Computed values

| formula | space group | method | remark | mixing energy relative to Ti$_{4}$Ir$_{3}$ and Ti$_{4}$Ru$_{3}$ in the R$\bar{3}$ structure [meV atom⁻¹] |
|---|---|---|---|---|
| Ti8Ru5Ir | P1 | HSE06 | doubtful: it includes the strain energy of another functional's geometry | -28.27 |